monoclinic ZrO$_2$, As in an interstitial position ($\mathrm{As_{i}}$), at the lowest point of the migration energy curve by HSE06 (remark: not checked against measurements) -> relaxation volume (charge -1, Fermi level at the valence band top) 10.3 Å³, relaxation volume (charge -1, Fermi level at the conduction band bottom) 10.9 Å³
(111) surface of iridium carrying 1.0 O per nm² on the terrace, etch step *Ir + *O → IrO(g) (the Ir is an adatom, and takes O from the terrace), surface unit cell of 1.02 nm² by r2SCAN+rVV10 -> zero-point correction to the activation barrier -0.02 eV
the Σ75 (7-51)[11-2] symmetric tilt grain boundary in rock-salt HfN by r²SCAN (remark: not checked against measurements) -> work of separation to the crystal's plain, relaxed faces 3.17 J/m², work of cleaving the perfect crystal on the boundary's planes 5.05 J/m²
Ti-substituted Pca2₁ HfO$_2$, 12.5% of cation sites, fully relaxed at zero stress, one Hf$_{28}$Ti$_4$O$_{64}$ special quasirandom structure, uniform switching path that exchanges the polar and spacer layers by HSE06 on r2SCAN+rVV10 geometries -> calculated band gap (at the transition state) 5.0 eV